ordered Sn₀.₅Si₀.₅O₂ (No. 149), ordered P312 structure with 88% unlike-atom pairs; PBEsol; formation energy -2.09 eV/atom
IrTlS₂ (No. 194); PET-OMat-S (machine-learned potential) (remark: without LO-TO splitting); top zone-centre optical mode 306 cm-1
In₂PdNi (No. 25); PBEsol; D(E) averaged from about 0.4 eV below to about 0.4 eV above EF 0.416 states/eV per atom; energy relative to the ordered Pmmm structure 2.148 meV atom⁻¹
KLuTe2 (P63/mmc); PBEsol; lowest optical-branch frequency at the BZ center (negative for an imaginary mode) 25.71 cm-1; ⟨ε∞⟩ 7.032; orientationally averaged refractive index in the long-wavelength limit 2.652; birefringence Δn (ne − no) -0.464
CoKSe₂ (No. 15); PET-OMat-S (machine-learned potential) (remark: not the ground state); VRH shear modulus G 6.54 GPa; Young's modulus E in the Hill approximation 17.33 GPa; Poisson's ratio (Voigt–Reuss–Hill average) 0.325; longitudinal sound speed in the polycrystalline material 2.514 km s⁻¹; S-wave velocity of the polycrystalline material 1.280 km s⁻¹; elastic Debye temperature θD 143.0 K
Pd₈Mn (No. 139); PET-OMat-S (machine-learned potential); mean atomic volume 15.2 Å³ per atom
bismuth oxytelluride (No. 139); PBEsol; mean atomic volume 19.9 Å³ per atom
GaFe₅Si₂ (No. 139), constrained to the Fe₅GaGe₂ lattice; LDA; D(E) averaged from about 0.2 eV below to about 0.2 eV above EF 0.520 states/eV per atom; degree of spin polarisation around EF 17.31 %; maximum atom-resolved spin moment 2.263 μ_B; magneto-crystalline anisotropy energy per atom (positive values indicate an easy axis) -0.007 meV atom⁻¹; magneto-crystalline anisotropy energy (MAE) per volume (positive values favour an easy axis) -0.106 MJ/m³; orbital magnetic moment μL of the most magnetic species 0.011 μ_B